Simulation summary

We ran transition-state theory on HSE06-D3(BJ)//r2SCAN+rVV10 with a ωB97M-V cluster correction on the etch step (*O)3SiCl + Cl2(g) → (*O)2SiCl2 + *OCl (Cl2 breaking the Si-O back bond) on amorphous SiO2 with 4.1 OH per nm² (at the Si that starts bonded to O at 1.61, O at 1.63, O at 1.64 and Cl at 2.01 Å, whose 1.64 Å bond breaks, 1.45 nm² cell) (remark: r2SCAN+rVV10 missed its lab check on barriers; a lower path may exist; one patch of a glass that a learned potential made; one site of one small amorphous model; the surface is metastable, as it has a lower form) and found that its log10 of the elementary-step rate per free surface site in s⁻¹ from the gas at p = 1 Torr and T = 25 °C is -49.7, its log10 of the elementary-step rate per free surface site in s⁻¹ from the gas at p = 1 Torr and T = 250 °C is -27.3, its log10 of the elementary-step rate per free surface site in s⁻¹ from the gas at p = 1 Torr and T = 600 °C is -15.2, its log10 of the forward rate constant (s⁻¹) at 25 °C, starting from the adsorbed reactant is -47.6, its log10 of the forward rate constant (s⁻¹) at 250 °C, starting from the adsorbed reactant is -22.0 and its log10 of the forward rate constant (s⁻¹) at 600 °C, starting from the adsorbed reactant is -8.4.

We ran DFT-LDA on Sb-substituted polar orthorhombic Hf0.5Zr0.5O2 with Sb on 6.25% of cation sites and 1.56% of the O sites vacant to compensate it (fully relaxed, one Hf15Zr15Sb2O63 SQS, uniform shift-across (SA) switching path through Pbcm, O passing through the cation planes) (remark: the same calculation in r2SCAN+rVV10 missed its lab check; real films switch at far lower fields) and found that its homogeneous-switching coercive field from the path's steepest slope, forward is 15.1 MV/cm and its intrinsic coercive field for backward switching, from the steepest slope of the energy path is 16.1 MV/cm.

We ran r2SCAN on HSE06 geometries on H in an interstitial position in beta-silicon carbide (3C polytype, charge 0, spin 1/2, about Cs symmetry, nucleus: Si with 1 H at 1.66 Å and 3 C at 1.82 Å, with the most spin) (remark: this charge is never the stable one; the cell is far too small for this state) and found that its integrated spin magnetization in the atom's Voronoi volume is 0.143 electrons.

When Sc- and F-doped o-HfO2 (Pca2₁), Sc on 12.5% of cation sites and F on 6.25% of anion sites (stress-free, Hf28Sc4O60F4 SQS supercell, one configuration) is calculated with GGA-PBEsol (remark: not checked against measurements), the VRH bulk modulus is 209 GPa and the isotropic aggregate shear modulus, (GV + GR)/2 is 106 GPa.

When O in an interstitial position in wurtzite aluminum nitride in P63mc, No. 186 (at the global minimum of its migration energy profile) is calculated with r²SCAN (remark: not checked against measurements), the defect relaxation volume for q = 0 is 9.4 Å3.

When gaseous Fe(CO)2⁺ (quartet, cation of: dicarbonyliron) is calculated with ωB97X-D3(BJ), the ZPE is 0.423 eV, the lowest harmonic frequency is 76 cm-1 and the highest ν_harm is 2311 cm-1.

We ran r2SCAN+rVV10 on a gain peak (mostly the umbrella of CH3 bonded to Si) in the infrared difference spectrum (after less before, reacting groups only, field normal to the surface, 20 cm-1 line width) of the step O-H* + SiMe3(NMe2) → O-SiMe3* + HNMe2 on hydroxylated (-111) face of monoclinic-phase HfO2 with singly coordinated OH at 2.3 nm⁻² and bridging OH at 2.3 nm⁻² (cell area 1.3 nm²) (remark: such values missed their lab check in r2SCAN+rVV10; the product may have lower forms) and found that its harmonic vibrational frequency is 1271 cm-1.

When gaseous GeCl4(PMe3) (name: tetrachloro(trimethylphosphine)germanium) is calculated with binary-encounter-Bethe (BEB) theory on Hartree-Fock orbitals with an ωB97M-V threshold (remark: not checked against measurements), the total ionization cross section at an incident electron energy of 10 eV is 0.0881 Å², the total ionization cross section at an incident electron energy of 12 eV is 0.596 Å², the total ionization cross section at an incident electron energy of 15 eV is 3.19 Å², the total ionization cross section at an incident electron energy of 20 eV is 9.37 Å², the total ionization cross section at an incident electron energy of 30 eV is 18.2 Å² and the total ionization cross section at an incident electron energy of 50 eV is 25.4 Å².

When the reaction Mo(CO)6 → Mo(CO)5* + CO* at a full inhibitor layer of methanesulfonic acid (bound by MeSO3H → CH3SO3* + ½ H2; 6.1 per nm²) on W(110) (clean surface) (at a gas pressure of 10 Pa, in a 1.48 nm² simulation cell) is calculated with transition-state theory on r2SCAN+rVV10 (remark: not checked against measurements; from a constrained structure, not a true saddle; the final products' energy is unknown; with estimated vibrations), the log₁₀ of the net reaction rate per surface site (s⁻¹) at 150 °C, side reactions ignored is -89.0, the log₁₀ of the net reaction rate per surface site (s⁻¹) at 250 °C, side reactions ignored is -72.5 and the log₁₀ of the net reaction rate per surface site (s⁻¹) at 350 °C, side reactions ignored is -61.2.

We ran r²SCAN on a vacancy of Ga next to interstitial H in InGaZnO4 in P2/m (Ga and Zn ordered in rows, charge -2) (remark: such values missed their lab check, which had only other elements) and found that its initial-state Ga 2p core-level binding energy shift relative to the pristine crystal for an atom 2.9 Å from the defect center is -0.62 eV, its Zn 2p ΔBE (initial state, defective minus perfect crystal, 2-atom average at 2.9 Å from the defect center) is -0.37 eV, its initial-state Zn 2p core-level binding energy shift relative to the pristine crystal for an atom 3.2 Å from the defect center is -1.03 eV, its initial-state Zn 2p core-level binding energy shift relative to the pristine crystal for an atom 3.3 Å from the defect center is -1.05 eV, its initial-state In 3d core-level binding energy shift relative to the pristine crystal for an atom 3.4 Å from the defect center is -0.69 eV and its Zn 2p ΔBE (initial state, defective minus perfect crystal, 2-atom average at 3.7 Å from the defect center) is -0.86 eV.

We ran rev-vdW-DF2 on OH(ads) on Al-terminated CuAl2(001), θ phase and found that its shortest O–Al bond length between adsorbate and surface is 1.91 angstrom and its oxygen–hydrogen bond length in the adsorbate is 0.98 angstrom.

We ran LC-ωPBE-D3(BJ)/SMD//B3LYP-D4 with no outer waters on the formation of [Ru(C7H4O3)(H2O)4]⁺ from [Ru(H2O)6]³⁺ and C7H4O3²⁻ in aqueous solution with release of 2 H2O (ligand, in any protonation state: salicylate) (remark: the same calculation in ωB97M-V/SMD missed its lab check; the method's mean absolute error on like measurements is 8.8 log units) and found that its binding constant expressed as log10 K at 25 °C is 38.9.

When the gas-phase dissociative ionization e⁻ + MoCl(OMe) → MoCl + OCH3⁺ (rearranged) + 2 e⁻ is calculated with ωB97M-V//ωB97X-D3(BJ) (remark: not checked against measurements), the thermochemical threshold Eth(0 K) is 10.68 eV.

When the formation of Si(NH2)3(ONH2) and SiH3(NHSiH3) from NH2OH and Si(NH2)3(N(SiH3)2) in an aqueous medium (undissociated species, c = 1 mol/L, pure H2O as implicit solvent only) is calculated with DLPNO-CCSD(T)/CBS//B3LYP-D4 plus ωB97M-V/SMD solvation (remark: checked against only a few measurements), the Gibbs free energy of reaction at 25 °C is -27.6 kJ/mol.

We ran ωB97M-V/SMD//B3LYP-D4 on OH⁻-induced Si–Si bond breaking in water at Si(OH)-Si underneath the dimer of the H-passivated Si9 cage mimicking Si(100) (3 additional explicit water molecules, 1 M etchant, associative mechanism) (remark: this method missed its lab check; the change with temperature is unreliable) and found that its ΔG‡ at 80 °C (maximum rise in G from the reactants or any prior minimum) is 53.5 kJ/mol and its per-bond log10 TST rate (rate in s⁻¹) for 1 M etchant at T = 80 °C is 5.0.

When a freestanding 0.73-nm-thick (010)-oriented thin film of titanium monosilicide in Pnma, No. 62 (4-layer slab) is calculated with PBEsol on rescaled r2SCAN geometries (remark: not checked against measurements), the excess energy with respect to bulk at 0 K is 0.547 eV per atom and the excess energy normalized by the nominal surface area at 0 K is 2.18 J m-2.

When Mg-substituted rutile TiO2 (8-f.u. supercell, 1 Mg_Ti, 1 oxygen vacancy) (most stable configuration found, (001)-oriented film, +2% in-plane biaxial strain, Cm symmetry, axes of the ideal rutile cell, a ≤ b) is calculated with r2SCAN+rVV10 (remark: this method missed its lab check; functionals disagree on whether it's polar; the cell is polar, so this may be a frozen ferroelectric's response; r2SCAN+rVV10 missed a lab check of how strain shifts anatase's soft mode; undoped rutile TiO2 comes out much too soft), the wavenumber of the soft transverse optical phonon polarised along a is 27 cm-1, the soft-mode frequency ωs in the b direction is 27 cm-1, the soft-mode frequency along the c axis is 100 cm-1, the soft-mode share of the a-axis lattice permittivity is 0.17, the b-axis soft-mode contribution normalized to the b-axis ionic dielectric constant is 0.17 and the fraction of the c-axis ionic permittivity due to the soft mode is 0.39.

When InGaZnO4 (R3m) containing 3.1×10²¹ cm⁻³ of W_Ga defects (25% of Ga sites) (layered Ga/Zn ordering, periodically repeated neutral impurities of Cs symmetry, r2SCAN lattice of the pure host crystal, spin-orbit coupling not included) is calculated with TASK on r2SCAN geometries (remark: the same calculation in HSE06 missed its lab check; another form is close in energy, and other methods may prefer it; dopant states pin the Fermi level, so the carrier count is an estimate), the Drude effective mass in the c direction of the dopant-free host with the same number of electrons in rigid bands is 0.376 m_e and the optical effective mass perpendicular to the c axis (undoped host, rigid bands, same electron concentration) is 0.366 m_e.

We ran PBEsol on r2SCAN geometries on the intrinsic SF on (111) in indium arsenide in F-43m, No. 216 (3% compressive strain normal to the plane, including the work done against the constant normal stress) (remark: not checked against measurements) and found that its fault energy per unit area is 39.8 mJ/m².

When Bi substituting for P at an intrinsic stacking fault (ISF) on (111) in gallium phosphide in F-43m, No. 216 (charge state 0) is calculated with PBEsol on rescaled r2SCAN geometries (VASP) (remark: not checked against measurements), the ΔE_seg (site adjacent to the fault plane, nearest position, negative = segregation favored) is -0.048 eV.

We ran CCSD(T)//PBE0-D3(BJ) on the gas-phase reaction NFCl2 → NFCl + Cl (remark: not checked against measurements) and found that its reaction enthalpy for bond cleavage at 298 K is 147.2 kJ/mol.

When breakdown of RuCl(CO)2 already adsorbed on ruthenium (0001) into RuCl(CO)* and CO* is calculated with harmonic transition-state theory on rev-vdW-DF2 (remark: this method missed its lab check on barriers), the base-10 logarithm of the forward reaction rate constant in s⁻¹ at 200 °C is 11.7, the base-10 logarithm of the forward reaction rate constant in s⁻¹ at 300 °C is 11.9, the base-10 logarithm of the forward reaction rate constant in s⁻¹ at 400 °C is 12.0 and the base-10 logarithm of the per-site reverse rate constant in s⁻¹ at 300 °C and unit coverages is 7.5.

When polar orthorhombic (Pca21) HfO2 with 12.5% Ce on the cation sites, the dopants filling adjacent cation planes in turn, normal to the a axis (mechanically free, Hf28Ce4O64 cell, homogeneous polarization reversal along the pathway through the tetragonal polymorph) is calculated with r²SCAN (remark: the same calculation in r2SCAN+rVV10 missed its lab check; the tetragonal structure is no minimum here, so the path may pass by others; real films switch at far lower fields), the homogeneous-switching coercive field from the path's steepest slope, forward is 14.3 MV/cm and the intrinsic coercive field for backward switching, from the steepest slope of the energy path is 14.3 MV/cm.

We ran r2SCAN+rVV10 on SiH3(NEt2) adsorbed on Si(100)-(2×1), with one H on each dimer atom (coverage 0.85 per nm², intact) (remark: not checked against measurements) and found that its adsorption energy (negative if bound) is -0.44 eV.

When [Au(C6H5N3)(H2O)3]³⁺(aq) (square planar, singlet, ligand bound by 1 ring N, protonated at ring N; ligand, in any protonation state: benzotriazole) is calculated with B3LYP-D4/C-PCM with no outer waters, the internuclear distance between the most positively charged H and the O bonded to it is 0.982 angstrom, the zero-point vibrational energy is 497.0 kJ/mol and the CN_Au is 4.

When an O atom (bonded to 3 In and 1 Ga at 1.89 to 2.36 Å) in amorphous 4:2:3 indium-gallium-zinc oxide (defect-free, melt-quenched sample 1) is calculated with HSE06 on r2SCAN geometries (remark: such values missed their lab check; a learned potential made the glass), the nuclear quadrupole coupling constant C_Q of ¹⁷O is 1.63 MHz.

When an O vacancy in amorphous In-Ga-Zn oxide (In:Ga:Zn = 4:1:1) (174-atom sample no. 3) is calculated with r2SCAN + transition-state theory (remark: a learned potential made the glass; not checked against measurements), the log10 of the defect diffusion coefficient in cm²/s at 100 °C, with the Fermi level at the CBM and trapping at charge 0 is -17.9, the log10 of the defect diffusion coefficient in cm²/s at 200 °C, with the Fermi level at the CBM and trapping at charge 0 is -14.6, the log10 of the defect diffusion coefficient in cm²/s at 300 °C, with the Fermi level at the CBM and trapping at charge 0 is -12.5 and the log10 of the defect diffusion coefficient in cm²/s at 400 °C, with the Fermi level at the CBM and trapping at charge 0 is -11.0.

We ran HSE on an O atom (bonded to 2 Al at 1.79 to 1.92 Å and 1 Zr at 2.22 Å; 1.0 Å into the amorphous Al2O3 from the interface) in a stack of Hf0.5Zr0.5O2 (orthorhombic, (100) orientation) on Al2O3 (amorphous) (remark: one small model of the interface; the alloy is an ordered stand-in) and found that its oxygen partial atomic charge (IAO scheme, ground state) is -0.87 e.

When a surface Mo atom (bonded to 10 Mo, and to 2 Cl of the adsorbate; 0.1 Å above the adsorbate-free surface's top heavy atom) beside the adsorbed product of the step MoCl4* → MoCl3* + Cl* (earlier: MoCl5 dissociates at its bond to Cl) on bare Mo(110) slab (θ = 0.89 nm⁻²) is calculated with PBEsol ΔSCF on r2SCAN+rVV10 geometries (remark: its lab check passed, but had no case like this; the product may have lower forms), the Mo 3d5/2 XPS peak position on a Fermi-referenced binding-energy scale calibrated with one measured line is 227.85 eV and the Mo 3d5/2 binding energy shift relative to the substrate peak is -0.05 eV.

We ran r²SCAN on an O atom (bonded to 3 In; 2.54 Å from the defect) at an O vacancy holding two H (charge +2; as one H on metal and a hydroxyl; the missing O was bonded to 4 In; nearest metals In at 2.1 Å, In at 2.5 Å, In at 2.8 Å, In at 2.9 Å and In at 3.5 Å) in amorphous In2O3 (remark: such values missed their lab check; a learned potential made the glass) and found that its nuclear quadrupole coupling constant C_Q of ¹⁷O is 4.17 MHz and its quadrupolar asymmetry parameter ηQ is 0.68.

We ran transition-state theory on optB88-vdW//r2SCAN+rVV10 on the reaction HfCp(NMe2)3 → Hf(C5H5)(NMe2)2* + NMe2* (HfCp(NMe2)3 = (cyclopentadienyl)tris(dimethylamido)hafnium) at a full inhibitor layer of methanesulfonic acid (bound by MeSO3H → CH3SO3* + ½ H2; 5.4 per nm²), less one molecule per cell, on bare Cu(111) (1.48 nm² cell, gas at 10 Pa) (remark: not checked against measurements; an unconfirmed saddle; the inhibitors move aside, over an unknown barrier; the reference layer relaxed to a lower form; with estimated vibrations) and found that its log10(k/s⁻¹) from the adsorbed state at 250 °C is -5.5.

When gaseous Mg(EtCp)2 (name: bis(ethylcyclopentadienyl)magnesium) is calculated with r2SCAN-D4//ωB97X-D3(BJ) (remark: not checked against measurements; the ion is at best metastable), the adiabatic electron affinity (AEA) is -0.22 eV and the vertical photodetachment energy of the anion is 0.99 eV.